Simulation summary

Q: What does ωB97M-V//r2SCAN+rVV10 give for the reaction HfCl4 → HfCl3* + Cl* on a-InGaZnO4 (6.9 OH/nm²) (1.16 nm² cell) (remark: not checked against measurements; one patch of a glass that a learned potential made; other bonds change too; the slab has a lower form)?
A: The energy of the adsorbed products relative to the separated reactants, with surface annealing is -3.40 eV.

Task: estimate the r2SCAN+rVV10 result for the etch step (*O)4Si + HF(g) + NH3(g) → (*O)3SiF + *OH + NH3(g) (HF breaking the Si-O back bond, with NH3 as the proton's relay) on bare α-quartz SiO2(0001), closed by siloxane bridges (1.44 nm² cell) (remark: this method missed its lab check on barriers; the products lie above the transition state; the saddle covers only part of the step).
Answer: energy barrier from the adsorbed reactants to the transition state 0.11 eV and ΔE‡ measured from the separated reactants -0.87 eV

Task: estimate the r2SCAN+rVV10 result for (ethylcyclopentadienyl)(pyrrolyl)ruthenium adsorbed on a full inhibitor layer of butanethiol (bound by BuSH → C4H9S* + ½ H2; 5.7 per nm²), less one molecule per cell, on bare Ru(0001) (1.57 nm² cell) (remark: not checked against measurements).
Answer: molecular adsorption energy, E(surface + molecule) − E(surface) − E(molecule) -0.64 eV

Q: What does HSE06-D3(BJ)//r2SCAN+rVV10 give for the reaction Hf* + 4 F* + 3 Hhfac(g) → Hf vacancy + HfF(hfac)3(g) + 3 HF(g) at a top Hf atom (originally bonded to 5 F and 1 O) on amorphous HfO2 with 6.7 F/nm² (1.19 nm² cell) (remark: r2SCAN+rVV10 missed its lab check on which materials etch; one patch of a glass that a learned potential made; the surface is metastable, as it has a lower form)?
A: The overall reaction energy, normalized per atom removed is 3.52 eV.